Task: estimate the DFT (r2SCAN) result for Fe5B6 (iron boride) (Cmmm).
Answer: total magnetic moment per atom 0.8 μB per atom

Q: What does r2SCAN+U give for K3Ce2EuO6 (C2/m)?
A: The total magnetic moment per atom is 0.7 μB per atom.

Q: What does r2SCAN+rVV10 give for USe2Br (Cmcm)?
A: The total magnetic moment per atom is 0.0 μB per atom.

Q: What does r2SCAN+rVV10 give for La4GaNTe (Cmcm)?
A: The total magnetic moment per atom is 0.1 μB per atom.

Task: estimate the r2SCAN+rVV10 result for Rb2NaAmCl6 (rubidium sodium americium chloride) (C2/m).
Answer: total magnetic moment per atom 0.0 μB per atom

Q: What does DFT (r2SCAN) give for MnCo2CuN (manganese cobalt copper nitride) (P4/mmm)?
A: The total magnetic moment per atom is 1.3 μB per atom.

Q: What does DFT (r2SCAN) give for FePd6Sn (P4/mmm)?
A: The total magnetic moment per atom is 0.0 μB per atom.

Q: What does DFT (r2SCAN) give for K3Sr2NpO6 (C2/m)?
A: The total magnetic moment per atom is 0.2 μB per atom.

Task: estimate the DFT (r2SCAN) result for VCoGa intermetallic (P-62m).
Answer: total magnetic moment per atom 0.0 μB per atom

Q: What does DFT (r2SCAN) give for Y3MnB7 (yttrium manganese boride) (Cmcm)?
A: The total magnetic moment per atom is 0.0 μB per atom.

Q: What does DFT (r2SCAN) give for La2CuPdO6 (P21/c)?
A: The total magnetic moment per atom is 0.1 μB per atom.

Task: estimate the r2SCAN+U+rVV10 result for RbPbCuCl5 (rubidium lead copper chloride) (C2/c).
Answer: total magnetic moment per atom 0.0 μB per atom